anti-ThCr2Si2-type La2BiO2, Re substitutional on Bi, 1 in every 5 substituted / DFT (r2SCAN) / mean dopant-site bond length (CN = 20) 3.853 angstrom / per-atom volume change ΔV/V_0 4.017 %
Bi1 O2 Y2 (space group No. 139), Ta substitutional on Bi, 1 in every 5 substituted / DFT (r2SCAN) / mean dopant-site bond length (CN = 20) 3.697 angstrom / per-atom volume change ΔV/V_0 3.607 %